First-principles data

| compound | system | method | Bader charge of the reacting H atom at the transition state [e] |
|---|---|---|---|
| TiN(111), with a full layer of O in the places of the next N, and H on one O in three | reaction C5H13O3Si* + H2O → C5H14O3Si + OH* at a full inhibitor layer of trimethoxy(propyl)silane (bound by Si(nPr)(OMe)3 + H* → SiC5H13O2* + CH4O; 1.8 per nm²), 1.62 nm² cell | r2SCAN+rVV10 | 0.66 |